Task: estimate the r2SCAN+rVV10 result for a film of monoclinic MoTe$_2$ (001) on YPO$_4$ (100) (remark: this method failed a lab check: work of separation).
Answer: work of separation 0.405 J/m^2

Q: What does r2SCAN give for YPaC$_3$ [P4/nmm, No. 129]?
A: The magnetization M is 0.0 μB/atom.

Q: What does r2SCAN+rVV10 with HSE06 band edges give for Au (111) on top of hexagonal CdSe (0001)A (remark: this method failed a lab check: a barrier's change between two metals on one substrate)?
A: The barrier height Φ$_{Bn}$ is 0.521 eV and the barrier height Φ$_{Bp}$ is 0.937 eV.
As measured, Au on CdSe has a Schottky barrier for electrons of 0.49 eV (300 K).

Task: estimate the r2SCAN+rVV10 with HSE06 band edges result for zinc-blende BN (100) with a LiCl (100) overlayer.
Answer: valence band step from BN to LiCl -2.28 eV and conduction band step from BN to LiCl -0.177 eV

Q: What does r2SCAN give for Ca$_4$Bi$_2$O$_9$ [P6$_3$/m, No. 176]?
A: The magnetization M is 0.0 μB/atom.

Q: What does r2SCAN+rVV10 give for F-43m ZnSe(111)A on P-3m1 CaCd2Sb2(0001), fit 2?
A: The work of separation is 0.598 J/m^2, the minimum distance across the interface d$_{min}$ is 2.81 angstrom and the interfacial dipole is 0.405 eV.

Task: estimate the r2SCAN+rVV10 result for Fm-3m CaO(100) on I41/amd TiO2(112).
Answer: work of separation 0.387 J/m^2, minimum distance across the interface d$_{min}$ 2.54 angstrom and interfacial dipole -0.891 eV

Task: estimate the r2SCAN+rVV10 with HSE06 band edges result for Gd$_2$BiO$_2$ (001) on top of NaTmS$_2$ (10-14) (remark: this method failed a lab check: a barrier's change between two metals on one substrate; 4f levels left out).
Answer: barrier height Φ$_{Bn}$ 0.219 eV and barrier height Φ$_{Bp}$ 2.95 eV

Task: estimate the r2SCAN+rVV10 result for a film of CdF$_2$ (111) on GaP (111)B, lattice match 2.
Answer: work of separation 0.824 J/m^2, minimum distance across the interface d$_{min}$ 2.02 angstrom and interfacial dipole -0.433 eV

Task: estimate the r2SCAN+rVV10 result for a film of SrGd$_2$O$_4$ (100) on V$_2$O$_5$ (001).
Answer: work of separation 0.796 J/m^2, minimum distance across the interface d$_{min}$ 2.47 angstrom and interfacial dipole -3.07 eV

Q: What does r2SCAN give for the (411) surface of Hf10NiSnSb4 [I422] (no spin)?
A: The surface energy σ is 1.6 J/m^2.

Task: estimate the r2SCAN+rVV10 result for a film of Ca (100) on Ni$_3$S$_2$ (10-11).
Answer: work of separation 4.10 J/m^2, minimum distance across the interface d$_{min}$ 2.64 angstrom and work function of Ca minus that of Ni$_3$S$_2$ -1.87 eV

Q: What does r2SCAN+rVV10 give for a film of Ba$_3$SnO (110) on TiAl$_3$ (112)?
A: The work of separation is 0.867 J/m^2, the minimum distance across the interface d$_{min}$ is 3.14 angstrom and the work function of Ba$_3$SnO minus that of TiAl$_3$ is -2.41 eV.

Q: What does r2SCAN+rVV10 give for a film of BaF$_2$ (110) on GaSb (110)?
A: The work of separation is 0.531 J/m^2, the minimum distance across the interface d$_{min}$ is 1.99 angstrom and the interfacial dipole is -2.72 eV.

Q: What does r2SCAN+rVV10 give for a film of TiTe$_2$ (0001) on hexagonal GaN (0001)A (remark: this method failed a lab check: work of separation)?
A: The work of separation is 0.844 J/m^2.

Task: estimate the r2SCAN result for Ti$_3$N [R-3m, No. 166].
Answer: mass density 4.79 g cm⁻³, formation energy ΔE$_{cp}$ relative to the most competing phases 68 meV atom⁻¹, atomisation energy per atom 5.74 eV/atom and DOS at E$_F$ 0.70 per eV per atom